Q: What does r²SCAN+rVV10 give for a Cu self-adatom on Cu(111) with 25 at.% Zr in the outermost layer (remark: this method missed its lab check on metal adatoms; the added element's arrangement is assumed)?
A: The adatom adsorption energy, E_ads = E(slab+atom) − E(slab) − E(atom) is -3.653 eV.

Q: What does DFT-PBEsol give for a single Ru adatom on Ru(0001) with Ir in a quarter of its top layer (remark: the same calculation in r2SCAN+rVV10 missed its lab check on metal adatoms; functionals disagree on its spin; the added element's arrangement is assumed)?
A: The adatom adsorption energy, E_ads = E(slab+atom) − E(slab) − E(atom) is -6.100 eV.

Q: What does DFT-PBEsol give for a lone Pt adatom on a single pseudomorphic Pt layer supported on W(110) (remark: the same calculation in r2SCAN+rVV10 missed its lab check on metal adatoms; the added element's arrangement is assumed)?
A: The adatom adsorption energy, E_ads = E(slab+atom) − E(slab) − E(atom) is -5.124 eV.

Q: What does DFT-PBEsol give for an isolated Ru adatom on 2 ML of pseudomorphic Ta on Mo(110) (remark: the same calculation in r2SCAN+rVV10 missed its lab check on metal adatoms; the added element's arrangement is assumed)?
A: The adatom adsorption energy, E_ads = E(slab+atom) − E(slab) − E(atom) is -7.407 eV.